PBE+D3(BJ) gives a neutral S-on-Se antisite in Mo4S7Se in P3m1 (48-atom cell) a mean outward displacement of first-shell atoms from the defect site of -0.023 angstrom and a maximum host-atom displacement Δr_max of 0.023 angstrom.
GGA-PBEsol gives a thin film exposing the (11-20) face of ordered Cd₀.₅Hg₀.₅Te (roughly 7 Å in thickness, corresponding to a {110} face of the cubic parent) a calculated band-gap energy of 1.0 eV.
vdW-DF-C09 predicts that the tetragonal LuNaO₂(001) surface in I4₁/amd (t_film = 7.5 Å) (remark: doubtful: it includes the strain energy of another functional's geometry) has a surface formation energy of 1.1 J m⁻².
GFN1-xTB (tight binding) predicts that rhombohedral ordered Sn₀.₅Ge₀.₂₅Si₀.₂₅ in R-3m has an incompressibility of 51 GPa.